At the PBEsol+D3(BJ) level, the (112̄0) trigonal AlGaNP surface [P3m1] (5.2 Å slab) shows an electron affinity of 4.41 eV.